First-principles data

* Al₄BPAs₄ (space group #44): GW (G₀W₀@r2SCAN) calculated E_g^dir 1.519 eV
* VCo4Ga3 (space group Cmmm), Cmmm order with 42% unlike pairs: PET-OMat-S (machine-learned potential) heat of formation -0.28 eV/atom
* Co2AgAl3 (space group P3m1): EAM (force field) (remark: without LO-TO splitting) maximum zone-center phonon frequency (no LO-TO splitting) 300 cm-1
* LuHfNO₂ (space group #74): WC (remark: doubtful: it includes the strain energy of another functional's geometry) heat of formation -2.72 eV/atom